Computed values

At the r²SCAN+rVV10 level, the (011) surface of InRe4C14O14I3 (P-1) (remark: perhaps lowered by a distortion) shows a surface energy γ of 0.07 J m-2.
At the DFT (r2SCAN) level, the (110) surface of TlCu3S3 (Pm-3n) shows a surface energy γ of 0.41 J m-2.
At the DFT (PBEsol) level, the (331) surface of η-Ti3Zn3O shows a surface energy γ of 2.03 J m-2.
At the DFT (r2SCAN) level, the (30-31) surface of Hf3Co2Au3 (P-62m) shows a surface energy γ of 1.96 J m-2.
According to DFT (r2SCAN), the (001) surface of SnSiS4 (I-4) has a surface energy γ of 0.59 J m-2.
At the r²SCAN+rVV10 level, the (230) surface of Mg3CdSe4 (Pmn21) shows a surface energy γ of 0.56 J m-2.
According to DFT (r2SCAN), the (10-11) surface of Co4GaGe3 (R3) has a surface energy γ of 1.41 J m-2.
According to r²SCAN+rVV10, the (100) surface of AlTi3N4 (Pm-3m) has a surface energy γ of 1.68 J m-2.
At the DFT (r2SCAN) level, the (100) surface of Ag2AlBO4 (I-4) shows a surface energy γ of 0.73 J m-2.
According to DFT (r2SCAN), the (11-21) surface of ThNiAl (P-62m) (ISPIN = 1) has a surface energy γ of 1.44 J m-2.
At the DFT (PBEsol) level, the (0001) surface of Mg2IrCu3 (R-3m) shows a surface energy γ of 1.61 J m-2.
At the DFT (r2SCAN) level, the (100) surface of In8SnSi7O28 (Cm) (remark: may be polar) shows a surface energy γ of 1.24 J m-2.
At the r²SCAN+rVV10 level, the (100) surface of Co8Pt (I4/mmm) shows a surface energy γ of 2.75 J m-2.
According to DFT (r2SCAN), the (041) surface of GdMnB4 (Pbam) has a surface energy γ of 2.18 J m-2.
At the DFT (r2SCAN) level, the (312) surface of V-phase Ti4Ni4Si7 (ISPIN = 1) shows a surface energy γ of 1.92 J m-2.
At the r²SCAN+rVV10 level, the (130) surface of Nb3Ge (P42/n) shows a surface energy γ of 2.49 J m-2.